First-principles data

## amorphous InGaZnO4 with 6.9 OH per nm², surface Ga atom (bonded to 4 O, and to O of the adsorbate; 2.4 Å below the adsorbate-free surface's top heavy atom) beside intact adsorbed acetic acid, coverage 0.86 per nm²
HSE06 ΔSCF on r²SCAN+rVV10 geometries results
remark: its lab check passed, but had no case like this; one small patch, and a learned potential made the glass; the surface is metastable, as it has a lower form
Ga 2p3/2 binding energy shift relative to the substrate peak: 0.64 eV

## pristine GaAs (110) facet, surface Ga atom (bonded to 3 As, and to Br of the adsorbate; 0.2 Å below the adsorbate-free surface's top heavy atom) beside reacted HBr (split into Br (on Ga) and H (on As)), coverage 0.74 per nm²
PBEsol ΔSCF on r²SCAN+rVV10 geometries results
remark: its lab check passed, but had no case like this; other products may be lower
Ga 2p3/2 binding energy shift relative to the substrate peak: -0.21 eV

## bare C54-TiSi2(001), Ga atom (in C4H10Ga; bonded to 2 C, and to 2 Si and 2 Ti of the surface) of reacted GaEt3 (split into C4H10Ga (on Si and Ti) and C2H5 (on Si and Ti)), coverage 0.64 per nm²
RPBE ΔSCF on r²SCAN+rVV10 geometries results
remark: not checked against measurements; the thin slab distorts; the surface is metastable, as it has a lower form; other products may be lower
core-level Ga 2p3/2 binding-energy shift (relative to Ga bonded to 3 C in gaseous GaEt3, after adding the adsorbate-free surface's work function): -2.41 eV

## α-cristobalite SiO2 (101) with silanol number αOH = 4.9 nm⁻² (single silanols), Ga atom (in C2H6Ga; bonded to 2 C, and to 2 O of the surface) of the adsorbed product of the step O-H* + GaMe3 → O-GaMe2* + CH4, coverage 0.61 per nm²
PBEsol ΔSCF on r²SCAN+rVV10 geometries results
remark: not checked against measurements; the product may have lower forms
chemical shift of the Ga 2p3/2 binding energy referenced to Ga bonded to 3 C in trimethylgallium (TMG) vapor: -0.27 eV

## pristine GaN (10-10) facet, surface Ga atom (bonded to 3 N, and to Cl of the adsorbate; 0.2 Å below the adsorbate-free surface's top heavy atom) beside reacted SiMe3Cl (split into C2H6ClSi (on Ga and N) and CH3 (on Ga)), coverage 1.01 per nm²
PBEsol ΔSCF on r²SCAN+rVV10 geometries results
remark: its lab check passed, but had no case like this; other products may be lower
Ga 2p3/2 binding energy shift relative to the substrate peak: 0.42 eV

## TiN(111) with a mixed O/OH termination (O:OH = 2:1) filling all sites of the next N layer, Ga atom (bonded to 3 C, and to O of the surface) of intact adsorbed GaMe3, coverage 1.08 per nm²
r²SCAN ΔSCF on r²SCAN+rVV10 geometries results
remark: not checked against measurements; an idealized termination; the hole is probably overscreened in this small cell
core-level Ga 2p3/2 binding-energy shift (relative to Ga bonded to 3 C in gaseous GaMe3, after adding the adsorbate-free surface's work function): -2.88 eV
final-state (screening) part of the Ga 2p3/2 shift (relative to Ga bonded to 3 C in gaseous GaMe3, after adding the adsorbate-free surface's work function): -1.69 eV

## hydroxyl-terminated beta-Ga2O3 (010) surface carrying 5.8 OH/nm² at terminal sites and 5.8 OH/nm² at bridging sites, Ga atom (in C2H6Ga; bonded to 2 C, and to 2 O of the surface) of the adsorbed product of the step O-H* + GaMe3 → O-GaMe2* + CH4, coverage 0.73 per nm²
HSE06 ΔSCF on r²SCAN+rVV10 geometries results
remark: its lab check passed, but had no case like this; the product may have lower forms
Ga 2p3/2 binding energy shift relative to the substrate peak: -0.37 eV

## Si(100)-(2×1) slab with one OH at the same end of every dimer in a row and one H at the opposite end, Ga atom (bonded to 3 C, and to O of the surface) of intact adsorbed GaEt3, coverage 0.85 per nm²
HSE06 ΔSCF on r²SCAN+rVV10 geometries results
remark: not checked against measurements
core-level Ga 2p3/2 binding-energy shift (relative to Ga bonded to 3 C in gaseous GaEt3): -2.12 eV

## clean NiSi(010) surface (indexed in Pnma with b as the shortest axis), Ga atom (bonded to 3 C, and to 2 Ni of the surface) of intact adsorbed GaMe3, coverage 0.89 per nm²
PBEsol ΔSCF on r²SCAN+rVV10 geometries results
remark: not checked against measurements; the thin slab distorts; the surface is metastable, as it has a lower form; at best metastable, as a reacted form is lower
core-level Ga 2p3/2 binding-energy shift (relative to Ga bonded to 3 C in gaseous GaMe3, after adding the adsorbate-free surface's work function): -2.21 eV

## gaseous tris(tert-butyl)gallium (Ga(tBu)3), Ga atom (bonded to 3 C), isolated molecule
RPBE ΔSCF on r²SCAN+rVV10 geometries results
remark: its lab check passed, but lacked some of these elements
chemical shift of the Ga 2p3/2 binding energy referenced to Ga bonded to 3 C in trimethylgallium (TMG) vapor: -0.65 eV

## amorphous Si3N4 (NH2: 4.3 nm⁻², NH: 4.3 nm⁻²), Ga atom (bonded to 3 C, and to N of the surface) of intact adsorbed GaEt3, coverage 0.86 per nm²
r²SCAN ΔSCF on r²SCAN+rVV10 geometries results
remark: not checked against measurements; one small patch, and a learned potential made the glass; the surface is metastable, as it has a lower form
core-level Ga 2p3/2 binding-energy shift (relative to Ga bonded to 3 C in gaseous GaEt3): -2.72 eV
initial-state part of the Ga 2p3/2 shift (relative to Ga bonded to 3 C in gaseous GaEt3): -1.59 eV
final-state (screening) part of the Ga 2p3/2 shift (relative to Ga bonded to 3 C in gaseous GaEt3): -1.13 eV

## Si0.5Ge0.5(100)-(2×1), with one H on each dimer atom, Ga atom (in C2H6Ga; bonded to 2 C, and to Ge of the surface) of reacted GaMe3 (split into C2H6Ga (on Ge) and CH3 (on Si)), coverage 0.82 per nm²
PBEsol ΔSCF on r²SCAN+rVV10 geometries results
remark: not checked against measurements; one random arrangement of the alloy; other products may be lower
chemical shift of the Ga 2p3/2 binding energy referenced to Ga bonded to 3 C in trimethylgallium (TMG) vapor: -1.20 eV

## amorphous Al2O3 with a surface fluorine density of 7.2 nm⁻², Ga atom (in C2H6Ga; bonded to 2 C, and to F of the surface) of reacted GaMe3 (split into C2H6Ga (on F) and CH3 (on Al)), coverage 0.90 per nm²
HSE06 ΔSCF on r²SCAN+rVV10 geometries results
remark: not checked against measurements; one small patch, and a learned potential made the glass; the surface is metastable, as it has a lower form; other products may be lower
chemical shift of the Ga 2p3/2 binding energy referenced to Ga bonded to 3 C in trimethylgallium (TMG) vapor: 2.47 eV

## Ru(0001), with a quarter layer of O in hcp hollows (2×2), Ga atom (bonded to 3 C, and to O of the surface) of intact adsorbed GaMe3, coverage 0.99 per nm²
RPBE ΔSCF on r²SCAN+rVV10 geometries results
remark: not checked against measurements; at best metastable, as a reacted form is lower
core-level Ga 2p3/2 binding-energy shift (relative to Ga bonded to 3 C in gaseous GaMe3, after adding the adsorbate-free surface's work function): -2.05 eV

## bare Mo(110), Ga atom (bonded to 3 C, and to 3 Mo of the surface) of intact adsorbed GaMe3, coverage 0.89 per nm²
RPBE ΔSCF on r²SCAN+rVV10 geometries results
remark: not checked against measurements; at best metastable, as a reacted form is lower
core-level Ga 2p3/2 binding-energy shift (relative to Ga bonded to 3 C in gaseous GaMe3, after adding the adsorbate-free surface's work function): -2.43 eV

## bare m-HfO2(-111) surface, Ga atom (bonded to 3 C, and to O of the surface) of intact adsorbed GaMe3, coverage 0.76 per nm²
HSE06 ΔSCF on r²SCAN+rVV10 geometries results
remark: not checked against measurements
chemical shift of the Ga 2p3/2 binding energy referenced to Ga bonded to 3 C in trimethylgallium (TMG) vapor: -1.81 eV

## clean Cu(111), Ga atom (bonded to Cl, and to 3 Cu of the surface) of intact adsorbed GaCl, coverage 1.14 per nm²
r²SCAN ΔSCF on r²SCAN+rVV10 geometries results
remark: not checked against measurements
Ga 2p3/2 XPS chemical shift referenced to Ga bonded to Cl in the free GaCl molecule after addition of the adsorbate-free surface's work function: -3.68 eV
Ga 2p3/2 BE shift, initial-state part (adsorbate-free surface WF added, reference: Ga bonded to Cl in gas-phase GaCl): 0.57 eV
Ga 2p3/2 core-level shift minus its initial-state part, both relative to Ga bonded to Cl in gas-phase GaCl and with the adsorbate-free surface work function added: -4.25 eV